r²SCAN+rVV10 with HSE06 band edges predicts that Im3̄m K(110)/Im3̄ CoSb₃(110) (remark: this method failed a lab check: a barrier's change between two metals on one substrate) has a barrier height ΦBn of 0.675 eV and a barrier height ΦBp of 0.119 eV. r²SCAN+rVV10 with HSE06 band edges gives Ir(111)/LiNbO₃(112̄0) a barrier height ΦBn of 1.41 eV.